crystal & system & functional & remark & segregation energy from a substitutional site in bulk Cu (negative if bound) [eV] \\
\hline
W at the Σ5 (310)[001] symmetric tilt grain boundary in fcc Cu & substituting on the most open Cu site, one solute atom per 0.81 nm² & DFT (r2SCAN) & this method missed its lab check & -0.72 \\